{"formula": "V_O with added H near the a-SiO2/a-InGaZnO4 interface (model 2)", "case": "0.5 Å into the amorphous InGaZnO4 from interface 1", "xc": "r²SCAN", "remark": "one site in one model; shallow levels aren't counted; the passivant doesn't stay bonded at the defect; includes a wider rearrangement of the stack", "thermodynamically stable charge state for all Fermi levels in the gap of amorphous InGaZnO4 [e]": 3}